Calculated properties

| Crystal | Space group | Functional | Density of states within about 0.2 eV of the Fermi level [states/eV per atom] | Spin polarisation near the Fermi level [%] | Largest spin moment on one atom [μB] |
|---|---|---|---|---|---|
| tetragonal Y2Co4Si3P | P4mm | HSE06 | 0.233 | 19.23 | 0.852 |